RPBE//rev-vdW-DF2 gives MoO₂Cl₂* → MoOCl₂* + O* on Mo(321) already carrying 7.2 × 10¹⁴ CO/cm² (surface cell area 1.11 nm²) (remark: the layer rearranges into a higher form than its reference, and a lower one may exist) an energy of the transition state relative to the gas-phase reactant of -2.04 eV and an energy of the transition state less that on the clean surface, both relative to the gas of 1.81 eV. rev-vdW-DF2 gives the reaction Ir(MeCp)(chd)* → Ir(cyclo[CH2CHCHCHCHCH])(MeCp)* + H* on Ir(211) precovered with 1.6 (MeCp) per nm² (1.82 nm² cell, chd: 1,3-cyclohexadiene) (remark: this method missed its lab check on clean surfaces' barriers) an energy of the transition state relative to the gas-phase reactant of -2.25 eV. RPBE//rev-vdW-DF2 gives the reaction Ru(Me-amd)2(CO)2* → Ru(Me-amd)(CO)2* + Me-amd* on Ru(0001) precovered with 4.4 C2H5 per nm² (1.59 nm² cell, Me-amd: N,N'-dimethylacetamidinate) (remark: the layer rearranges into a higher form than its reference, and a lower one may exist; the search may have missed a lower arrangement of the layer; DFT didn't follow the whole path) an energy of the transition state relative to the gas-phase reactant of 3.13 eV. r2SCAN+rVV10//rev-vdW-DF2 gives H₂O₂* → OOH* + H* on Rh(111) precovered with 1.3 hfac nm⁻² (1.57 nm² cell, hfac: hexafluoroacetylacetonate) (remark: the same calculation in rev-vdW-DF2 missed its lab check on clean surfaces' barriers; any barrier to entering the layer is left out; only an estimate, as no saddle converged; the slab's lower magnetic state isn't used; a reactant or product has no intact minimum) an energy of the transition state relative to the gas-phase reactant of -0.31 eV.